{"formula": "non-crystalline In–Ga–Zn oxide with [In]:[Ga]:[Zn] = 1:1:2", "case": "O atom (bonded to 2 In, 1 Ga and 1 Zn at 1.85 to 2.31 Å), sample 1, generated by quenching, no defect introduced", "xc": "HSE06 on r2SCAN geometries", "remark": "such values missed their lab check; a learned potential made the glass", "¹⁷O quadrupole coupling constant (C_Q) [MHz]": -2.98}
{"formula": "SF6 adsorbed on TiN(111), with a full layer of O in the places of the next N, and H on one O in three", "case": "coverage 1.08 per nm², intact", "xc": "r2SCAN+rVV10", "remark": "not checked against measurements; an idealized termination; at best metastable, as a reacted form is lower in r2SCAN+rVV10", "adsorption energy (negative if bound) [eV]": -0.30}
{"formula": "the gas-phase reaction PH2(SH) → PH + H2S", "xc": "ωB97M-V//PBE0-D3(BJ)", "remark": "not checked against measurements; the products need a change of spin", "one-step enthalpic barrier at 298 K [kJ/mol]": 243.2, "ΔG^‡ for one step at 298 K, 1 bar [kJ/mol]": 241, "ΔG^‡ for one step at 500 K, 1 bar [kJ/mol]": 240, "ΔG^‡ for one step at 700 K, 1 bar [kJ/mol]": 240}
{"formula": "Al2Y", "sg": "Fd-3m, no. 227", "case": "randomly distributed substitutional Al on Y sites, concentration 18% on the yttrium sublattice, 5.9 per 100 sites overall", "xc": "DFT (PBEsol)", "rms displacement u_rms of atoms from their lattice sites [Å]": 0.10, "largest principal strain against the perfect crystal at equal volume (in any cell, uncertain by up to 2 points) [%]": 0.6}
{"formula": "monoclinic (P21/c) HfO2 with uncompensated vacancies on 3.12% of the O sites", "case": "clamped to the polar phase's (001) plane at 0% biaxial strain, in its own lowest orientation, Hf32O62 cell", "xc": "DFT (r2SCAN)", "remark": "not checked against measurements", "calculated band-gap energy (counting any defect levels) [eV]": 1.4}
{"formula": "an isolated pair of neutral Sc and As atoms", "case": "lowest electronic state found, head-on collision, by centre-of-mass energy", "xc": "scalar-relativistic CCSD(T)", "remark": "not checked against measurements", "turning-point distance for a collision energy of 3000 eV [Å]": 0.3682}
{"formula": "monoclinic (P21/c) HfO2 with Ce on 6.25% of cation sites, the dopants filling adjacent cation planes in turn, normal to the polar phase's b axis", "case": "fully relaxed Hf30Ce2O64 supercell", "xc": "r2SCAN+rVV10", "remark": "not checked against measurements", "B_VRH [GPa]": 176, "G_VRH [GPa]": 99}
{"formula": "Al3Os2", "sg": "I4/mmm, no. 139", "case": "Os–vacancy pair on the Al sublattice", "xc": "DFT (r2SCAN)", "remark": "this method missed its lab check on diffusion in compounds; its lowest form is Os vacancy plus 2 × Os on Al's site; uses lower magnetic states in which it wasn't relaxed", "effective E_f of the defect in stoichiometric material at 300 °C [eV]": 3.28}